Calculated properties

| compound | space group | method | compression modulus [GPa] |
|---|---|---|---|
| Hf2Ir | Fd-3m | r²SCAN | 167 |
| Co₃MnO₈ | P6₃mc, No. 186 | r2SCAN+U | 160 |
| Tb6IrI10 | P-1 | r2SCAN+rVV10 | 22 |
| RuIr₂Ga₄ | I4/mmm, No. 139 | r²SCAN | 197 |